DFT results

We ran PBE on Ta5Nb (P2/m) and found that its density of states at the Fermi level is 1.245 states/eV per atom.
We ran PBEsol on hexagonal Hf₃ZrNb₄N₈ (P6̄m2, no. 187) and found that its volume is 11 Å³/atom.